Simulation summary

[DFT-r2SCAN] Co [Fm-3m], Ti-O pair (Ti on Co's site and interstitial O), 108-site supercell, 1.89 Å apart, sharing 4 host neighbours, O beside 5 Co: shortest O-Co distance = 1.93 Å